SnSi₅CGe₅ (P3m1, no. 156) by PET-OMAD-S (machine-learned potential) -> shear modulus (Hill average) 38.21 GPa, Young's modulus (Hill average) 98.50 GPa, elastic constant C11 122.9 GPa, elastic constant C12 52.85 GPa, elastic constant C13 46.42 GPa, elastic constant C33 166.9 GPa
HgMg2ZnTe4 (Pmm2) by DFT (PBEsol) -> shear modulus (Hill average) 14.24 GPa, Young's modulus (Hill average) 38.26 GPa, Poisson's ratio (Hill average) 0.343, longitudinal speed of sound in a polycrystal 3.347 km/s, transverse speed of sound in a polycrystal 1.635 km/s
Fe2Au6Ag (C2/m) by MACE-MPA-0 (machine-learned potential) -> shear modulus (Hill average) 29.71 GPa, Young's modulus (Hill average) 82.59 GPa, Poisson's ratio (Hill average) 0.390, longitudinal speed of sound in a polycrystal 3.275 km/s, transverse speed of sound in a polycrystal 1.391 km/s, elastic Debye temperature 182.7 K
NiCu2 (Cmcm) by MACE-MPA-0 (machine-learned potential) -> shear modulus (Hill average) 57.52 GPa, Young's modulus (Hill average) 152.6 GPa, Poisson's ratio (Hill average) 0.327, longitudinal speed of sound in a polycrystal 5.015 km/s, transverse speed of sound in a polycrystal 2.545 km/s, elastic Debye temperature 375.4 K
Pb₄CdSnS₆ (P2/m, no. 10) by PET-OMat-S (machine-learned potential) -> shear modulus (Hill average) 23.29 GPa, Young's modulus (Hill average) 61.21 GPa, Poisson's ratio (Hill average) 0.314, longitudinal speed of sound in a polycrystal 3.566 km/s, transverse speed of sound in a polycrystal 1.857 km/s, elastic Debye temperature 209.8 K
Cr₇Ga (I4/mmm, no. 139) by MACE-MPA-0 (machine-learned potential) -> shear modulus (Hill average) 118.4 GPa, Young's modulus (Hill average) 294.5 GPa, elastic constant C11 346.1 GPa, elastic constant C12 131.0 GPa, elastic constant C13 106.5 GPa, elastic constant C33 341.5 GPa
MgY₂GaO (P4/mmm, no. 123) by MACE-MPA-0 (machine-learned potential) -> shear modulus (Hill average) 51.56 GPa, Young's modulus (Hill average) 128.1 GPa, elastic constant C11 157.8 GPa, elastic constant C12 44.40 GPa, elastic constant C13 53.16 GPa, elastic constant C33 130.5 GPa
Na₂NbVS₄ (P6̄m2, no. 187) by SevenNet-0 (machine-learned potential) -> shear modulus (Hill average) 33.55 GPa, Young's modulus (Hill average) 84.53 GPa, elastic constant C11 106.9 GPa, elastic constant C12 44.34 GPa, elastic constant C13 25.30 GPa, elastic constant C33 124.1 GPa
CoPtPd₅ (R3m, no. 160) by MACE-MPA-0 (machine-learned potential) -> shear modulus (Hill average) 58.75 GPa, Young's modulus (Hill average) 158.2 GPa, elastic constant C11 278.3 GPa, elastic constant C12 132.8 GPa, elastic constant C13 109.0 GPa, elastic constant C33 285.9 GPa
Sc₂GeN (P6₃/mmc, no. 194) by MACE-MPA-0 (machine-learned potential) -> shear modulus (Hill average) 70.60 GPa, Young's modulus (Hill average) 176.1 GPa, elastic constant C11 198.2 GPa, elastic constant C12 66.50 GPa, elastic constant C13 73.59 GPa, elastic constant C33 222.5 GPa
Co3Pd2Pt3 (P3m1) by EAM (force field) -> shear modulus (Hill average) 58.97 GPa, Young's modulus (Hill average) 162.4 GPa, elastic constant C11 333.7 GPa, elastic constant C12 209.9 GPa, elastic constant C13 159.7 GPa, elastic constant C33 277.9 GPa
MgTiO₃ perovskite (Pnma, no. 62) by DFT (PBEsol) -> shear modulus (Hill average) 111.7 GPa, Young's modulus (Hill average) 281.1 GPa, Poisson's ratio (Hill average) 0.259, longitudinal speed of sound in a polycrystal 9.176 km/s, transverse speed of sound in a polycrystal 5.236 km/s; vs measured: MgTiO3 (ilmenite structure, R-3): longitudinal speed of sound 8.38 km/s (polycrystal), transverse speed of sound 4.49 km/s (polycrystal)
NpP (P6̄m2, no. 187) by SevenNet-0 (machine-learned potential) -> shear modulus (Hill average) 33.81 GPa, Young's modulus (Hill average) 88.85 GPa, energy relative to the rocksalt structure 195.6 meV/atom, Poisson's ratio (Hill average) 0.314, longitudinal speed of sound in a polycrystal 3.553 km/s, transverse speed of sound in a polycrystal 1.850 km/s
PtAg₅ (P6̄2m, no. 189) by MACE-MPA-0 (machine-learned potential) -> shear modulus (Hill average) 33.63 GPa, Young's modulus (Hill average) 90.90 GPa, elastic constant C11 146.7 GPa, elastic constant C12 84.50 GPa, elastic constant C13 68.52 GPa, elastic constant C33 182.5 GPa
ZrNiGe (P4/nmm, no. 129) by MACE-MPA-0 (machine-learned potential) -> shear modulus (Hill average) 75.20 GPa, Young's modulus (Hill average) 192.7 GPa, elastic constant C11 223.6 GPa, elastic constant C12 98.09 GPa, elastic constant C13 116.2 GPa, elastic constant C33 213.6 GPa
Ru₅NiCu₄ (P3m1, no. 156) by SevenNet-0 (machine-learned potential) -> shear modulus (Hill average) 27.27 GPa, Young's modulus (Hill average) 77.89 GPa, elastic constant C11 205.2 GPa, elastic constant C12 176.2 GPa, elastic constant C13 143.1 GPa, elastic constant C33 295.2 GPa
ordered In₀.₈Ga₀.₂P₀.₈As₀.₂ (I4̄m2, no. 119) by GFN1-xTB (tight binding) -> shear modulus (Hill average) 24.94 GPa, Young's modulus (Hill average) 66.54 GPa, elastic constant C11 105.7 GPa, elastic constant C12 37.89 GPa, elastic constant C13 55.46 GPa, elastic constant C33 91.13 GPa
elpasolite Cs₂NaScCl₆, cell parameters taken from Cs₂NaTbCl₆ by r2SCAN meta-GGA -> shear modulus (Hill average) 9.96 GPa, Young's modulus (Hill average) 24.36 GPa, elastic constant C11 27.83 GPa, elastic constant C12 8.06 GPa, elastic constant C44 10.01 GPa
Mn₆CN₂ (P3̄1m, no. 162), at 10 GPa by MACE-MPA-0 (machine-learned potential) -> shear modulus (Hill average) 105.3 GPa, Young's modulus (Hill average) 271.3 GPa, elastic constant C11 320.0 GPa, elastic constant C12 141.7 GPa, elastic constant C13 158.1 GPa, elastic constant C33 381.0 GPa
Mn₄SnC₂As (P6̄m2, no. 187) by DFT (PBEsol) (remark: not the ground state) -> shear modulus (Hill average) 82.27 GPa, Young's modulus (Hill average) 215.4 GPa, elastic constant C11 304.4 GPa, elastic constant C12 135.4 GPa, elastic constant C13 135.1 GPa, elastic constant C33 276.4 GPa
HfPdAg (I4mm, no. 107) by MACE-MPA-0 (machine-learned potential) -> shear modulus (Hill average) 51.07 GPa, Young's modulus (Hill average) 137.5 GPa, elastic constant C11 175.0 GPa, elastic constant C12 144.2 GPa, elastic constant C13 109.7 GPa, elastic constant C33 277.2 GPa
TiCr₂Ga₅ (I4/mmm, no. 139) by PET-OMat-S (machine-learned potential) (remark: not the ground state) -> shear modulus (Hill average) 52.64 GPa, Young's modulus (Hill average) 125.8 GPa, elastic constant C11 116.0 GPa, elastic constant C12 19.88 GPa, elastic constant C13 53.65 GPa, elastic constant C33 156.6 GPa
Fe₂Pd₈Ru (C2/m, no. 12) by MACE-MPA-0 (machine-learned potential) -> shear modulus (Hill average) 67.36 GPa, Young's modulus (Hill average) 178.7 GPa, Poisson's ratio (Hill average) 0.327, longitudinal speed of sound in a polycrystal 4.905 km/s, transverse speed of sound in a polycrystal 2.490 km/s, elastic Debye temperature 338.5 K
Lu3S4 (I-43d) by MACE-MPA-0 (machine-learned potential) -> shear modulus (Hill average) 35.66 GPa, Young's modulus (Hill average) 93.06 GPa, elastic constant C11 153.3 GPa, elastic constant C12 42.62 GPa, elastic constant C44 26.37 GPa, Poisson's ratio (Hill average) 0.305